First-principles data

[r2SCAN] ordered Cs2Tl2Te2Se0.5S0.5 [P-1], -0.75% biaxial strain in the (001) plane: strain energy = 0.363 meV per atom, mean in-plane stress σ_∥ (positive = tensile) = -0.163 GPa
[rev-vdW-DF2] IF5 (iodine pentafluoride) [Cmc21], +1% biaxial strain in the (001) plane: theoretical lowest direct bandgap = 4.289 eV
[HSE06] Hg2Zn2SeTe3 [P3m1]: theoretical E_gap = 0.33 eV
[SevenNet-l3i5 (machine-learned potential)] Ti2Fe [Fd-3m]: formation enthalpy = -0.28 eV atom⁻¹
[DSH+SOC] C10H10F6ClN2P [C2/m]: theoretical lowest direct bandgap = 7.597 eV
[r2SCAN+D3(BJ)] CS2 [P42/mnm]: cell volume per atom = 26.9 Å³ per atom
[HSE06] CaRh3Ge2 [P6/mmm], -1% uniaxial strain along [0001] (remark: doubtful: differences from other cells or methods may come from unequal k-meshes, smearings or other settings): electronic DOS in a window of about ±0.2 eV centered on the Fermi energy = 0.293 states/eV per atom
[PBEsol] NpNi2Si2 [I4/mmm], +2.25% biaxial strain in the (110) plane: length of lattice vector a = 3.871 Å, average nearest-neighbor distance = 2.428 Å, longest Si bond length in the first coordination shell = 2.429 Å, (110) out-of-plane strain = -2.138 %; vs experiment: unstrained NpNi2Si2 (ThCr2Si2 type, I4/mmm): a = 3.935, c = 9.466 Å
[PET-OMat-S+D3(BJ) (machine-learned potential)] BiAsSe2Te [R-3m]: B_0 = 36 GPa
[r2SCAN+D3(BJ)] CO2 [Pa-3], at 3 GPa: effective mass of electrons = 0.75 m0
[PET-OMat-S (machine-learned potential)] TiTa3Co8 [P3m1]: lowest zone-center optical phonon frequency (negative if imaginary) = 45.42 1/cm
[PBEsol+DMFT] V4InC2As [P-6m2]: largest screened d-shell local moment in the paramagnetic phase = 0.203 μB, largest instantaneous d-shell moment m_inst = 1.813 μB, quasiparticle mass enhancement 1/Z = 1.226